1. CuCr$_{3}$O$_{8}$ (C2/m): r2SCAN+U m* of holes at 10° from the normal to (100) 1.4 m0, m$_{h}$* (∥ b) 2.6 m0, hole mass 10° off the c-axis 16 m0
2. UMn2Li3Se6 (C2/m): DFT (r2SCAN) m$_{h}$* (∥ b) 0.43 m0, hole mass along an axis tilted 2° from [101] 0.75 m0, m$_{h}$* along [10$\bar{1}$] 1.5 m0
3. Sr$_{5}$Bi$_{3}$N (I4/mcm): r2SCAN+rVV10 hole effective mass in the ab plane 2.5 m0, c-axis hole effective mass 4.0 m0
4. kurnakovite (MgB$_{3}$O$_{3}$(OH)$_{5}$·5H$_{2}$O): r2SCAN+rVV10 hole effective mass at 3 degrees from the crystallographic a direction 4.8 m0
5. Na2Si2S5 (Cmcm): DFT (r2SCAN) c-axis hole effective mass 1.7 m0, hole effective mass along the a axis 1.9 m0, m$_{h}$* (∥ b) 6.3 m0
6. CoSn(BO$_{3}$)$_{2}$ (R$\bar{3}$): r2SCAN+U hole effective mass in the ab plane 5.1 m0, c-axis hole effective mass 35 m0
7. Li2MgHfS4 (I-4m2): DFT (r2SCAN) hole effective mass in the ab plane 0.64 m0, c-axis hole effective mass 4.1 m0
8. C10H12Br2O4 (P21/c): r2SCAN+rVV10 m$_{h}$* (∥ b) 11 m0, c-axis hole effective mass 20 m0
9. BaLaBiNiO6 (P1): r2SCAN+U hole effective mass m$_{h}$* at 5° from [010] 0.77 m0, hole effective mass at 5 degrees from the crystallographic a direction 0.80 m0
10. YTiO$_{3}$F (C2/m): DFT (r2SCAN) m$_{h}$* (∥ b) 1.8 m0, hole effective mass along the a axis 5.3 m0
11. Tl$_{2}$VCl$_{4}$ (I4/mmm): r2SCAN+U+rVV10 hole effective mass in the ab plane 5.4 m0, c-axis hole effective mass 45 m0
12. Co$_{3}$B$_{7}$O$_{13}$Br (F222): r2SCAN+U c-axis hole effective mass 6.6 m0, m$_{h}$* (∥ b) 9.3 m0, hole effective mass along the a axis 19 m0